Computed values

[DFT-PBEsol] InPS in P21/m: average nearest-neighbor distance at the 3-coordinate P site = 2.406 Å